Compound  Symmetry  Case  Theory  Result  experiment
orthorhombic TiTe5  Cmcm  -  r2SCAN+D4  incompressibility 24 GPa  -
BaLaGa3O7  Cmm2  -  HSE  theoretical band gap 5.1 eV  -
rhombohedral perovskite praseodymium aluminate (01-18)  -  -  r²SCAN  E_surf 1.7 J/m2  -
SrCaHf2O6  P42/nmc  -  r2SCAN+rVV10  net magnetic moment μ 0.0 Bohr magnetons per atom  -
tetragonal Na4O(OH)2  I4/mmm  -  r2SCAN+rVV10  crystal density 2.09 g/cm3; energy above the convex hull of competing phases 54 meV atom⁻¹; E_coh per atom 3.36 eV per atom  -
tetragonal TlAg16Ga7B8O32  I-4  -  r2SCANh  net magnetic moment μ 0.0 Bohr magnetons per atom  -
tetragonal CdZnSi2As4  I-4  -  HSE06 with spin-orbit coupling where it matters, averaged at 300 K, over all directions  direction-averaged hole mass from HSE06 0.44 mₑ  -
cubic ordered Ta0.75Nb0.25 (110)  Fm-3m  -  r2SCAN+rVV10  vacuum work function 4.9 eV  -
monoclinic Ni12Au7Ga4  C2/m  -  r²SCAN  G 38 GPa; E-modulus 105 GPa  -
WSi  P4/nmm  (110) surface  r²SCAN  E_surf 2.5 J/m2  -
K4YSb3Te8  P4332  -  r2SCAN+rVV10  G 20 GPa; E-modulus 49 GPa  -
tetragonal NbMo4As4  I4/m  -  r2SCAN+rVV10  E_f -0.4 eV per atom  -
CsIn3Br6  Pnnm  -  HSE  theoretical band gap 2.3 eV  -
tetragonal MgBeSe2  I-42d  -  r²SCAN  net magnetic moment μ 0.0 Bohr magnetons per atom  -
monoclinic Mo2CoAs3 (001)  P21/m  -  RPBE  ΔE_ads of undissociated H2 at the RPBE level -0.24 eV  -
triclinic Ni4V9O27  P-1  -  r2SCAN+U  E_f -2.1 eV per atom  -
tetragonal AlSF  P42/mmc  -  r²SCAN  G 79 GPa; E-modulus 196 GPa  -
hexagonal RbLi2Sc3O6  P63/mmc  -  HSE  theoretical direct band gap 5.99 eV  -
tetragonal KCd2AlO4  I-42m  -  r²SCAN  net magnetic moment μ 0.0 Bohr magnetons per atom  -
monoclinic ordered TaGa2.5Al0.5  P21  -  r²SCAN  crystal density 9.85 g/cm3; energy above the convex hull of competing phases 3 meV atom⁻¹; E_coh per atom 4.46 eV per atom; density of states at the Fermi energy 0.14 per eV per atom  -
rhombohedral vanadium diboride (10-14)  R-3m  -  r²SCAN  vacuum work function 4.4 eV  VB2 (P6/mmm): work function = 3.95 eV (Richardson work function, thermionic emission)
tetragonal Cs2SrTi2O6  I4/mmm  -  r²SCAN  net magnetic moment μ 0.0 Bohr magnetons per atom  -
Sr2Zr5N8  Cm  -  r²SCAN  energy above the convex hull of competing phases 41 meV atom⁻¹  -
CsRbWMo2Tc3Sb3Se3  P21/m  -  r2SCAN+rVV10  average volume per atom 26 Å3/atom  -